First-principles data

substitutional Cl at the O site in low-density amorphous InGaZnO4 (ρ = 5.53 g/cm³) was studied in HSE06 (remark: a learned potential made the glass; not checked against measurements; the sites that gave a value needn't be typical; some of the neutral vacancies are shallow in r2SCAN, and may ionise in a larger cell), where its standard deviation over sites of the Fermi level, counted upwards from the conduction band minimum, at which the ion takes two electrons and parts into a neutral O vacancy and a distant ion (charge +1) equals 0.16 eV.